Calculated properties

Compound	Theory	Remark	Result
platinum ditelluride (0001) (P-3m1)/gallium nitride (10-10) (P63mc) stack	r2SCAN+rVV10	-	shortest distance across 2.75 Å; interface dipole -0.456 eV
magnesium electrode on amorphous alumina	r2SCAN	a learned potential made the glass	work function of the parted electrode 3.62 eV
copper gallium sulfide (110) (I-42d) with a zirconia (001) (P42/nmc) overlayer, coincidence cell 2	r2SCAN+rVV10 with HSE06 band edges	-	valence offset (film less substrate) -3.03 eV; conduction offset (film less substrate) 0.478 eV
platinum diselenide (0001) (P-3m1)/silver(III) oxide (010) (Fdd2) stack	r2SCAN+rVV10	this method failed a lab check: work of separation	work of separation 1.12 J/m²